First-principles data

IrSnAs (P2$_1$/c) / HSE06 / energy of formation: -0.43 eV/atom
CsBaP (P4/nmm) / HSE06 / computed band gap: 1.75 eV
PtSiS (P2$_1$3) / r2SCAN / net moment: 0.00 μB/atom
CaPbTeO$_6$ (P312) / HSE06 / computed band gap: 3.51 eV
CsSrBiCl$_6$ (P312) / crystal optics for second-harmonic generation (r²SCAN+rVV10's bands, shifted to HSE06's gap) / shortest phase-matched harmonic: 394 nm / birefringence at 1550 nm: 0.064 / walk-off of the best phase-matched direction at 1550 nm: 2.0 degrees
KBaSb$_2$O$_6$ (Fm$\bar{3}$m) / r2SCAN / net moment: 0.00 μB/atom
Y$_4$Ge$_3$ (I$\bar{4}$3d) / r2SCAN / spin polarisation of the current, negative for the minority spin: 0.0 % / lowest plasma frequency of any direction: 0.63 eV / highest plasma frequency of any direction: 0.63 eV / resistivity times mean free path: 523.1 10⁻¹⁶ Ω m² / resistivity times mean free path, along the best axis: 523.1 10⁻¹⁶ Ω m² / resistivity times mean free path, along the worst axis: 523.1 10⁻¹⁶ Ω m²
RhPb$_2$ (I4/mcm) / r2SCAN / energy of formation: -0.11 eV/atom
Na2PdH3 (Immm) / r2SCAN / volume: 12.3 Å³/atom
Hg4NbCl6 (P-31m) / r²SCAN+rVV10 / width of the clear window above the lowest plasmon: 0.00 eV / width of the hyperbolic range of photon energy: 1.85 eV / chroma C*: 29 / lightness L*: 64 / redness a*: 26 / yellowness b*: 12
antiperovskite Ni$_3$InC / r²SCAN, for the best-conducting or the mean polarisation (remark: above a zero of ε1 at 1.28 eV that is too damped to count) / energy of the lowest plasmon for the best-conducting or the mean polarisation: 15.15 eV
YTa$_2$H$_6$ (I4/mmm) / PBEsol / density: 9.83 g/cm³ / states at Fermi level: 0.26 per eV per atom